Crystal, Space group, Case, Theory, Result
Hg2SeTe2Zn, I-4m2, -, PET-MAD-S 1.6 (machine-learned potential), G_VRH 16.49 GPa; Hill Young's modulus E_H 44.00 GPa; elastic tensor component C11 69.50 GPa; elastic tensor component C12 23.26 GPa; elastic tensor component C13 38.49 GPa; elastic tensor component C33 57.82 GPa
CdMgO4Zn2, P3m1, "neutral O vacancy defect (VO) (next to 1 Mg and 3 Zn), supercell size: 32 atoms", DFT (PBEsol), theoretical HOMO-LUMO energy gap ΔE_HL 0.000 eV